Computed values

| Crystal | Space group | Case | Method | Result |
|---|---|---|---|---|
| rock-salt MgSe | Fm-3m | P on Se's site | the study of a defect (r2SCAN, against HSE06's band edges, with one trapped carrier's self-interaction removed) | E_form (mid-gap Fermi level, growth conditions favoring the defect) 0.73 eV |
| hexagonal Ga2S3 | P61 | Fe on Ga's site | the study of a defect (r2SCAN, against HSE06's band edges) | E_form (mid-gap Fermi level, growth conditions favoring the defect) 0.48 eV |
| MgTa2N4 | Cmcm | interstitial P | the study of a defect (r2SCAN, against HSE06's band edges) | E_form (mid-gap Fermi level, growth conditions favoring the defect) -2.26 eV; formation energy of the interstitial with the Fermi level at midgap, referenced to the pure element -3.41 eV |
| ZrPtSn | F-43m | interstitial H | the study of a defect (r2SCAN+rVV10, against HSE06's band edges) | E_form (mid-gap Fermi level, growth conditions favoring the defect) 1.56 eV |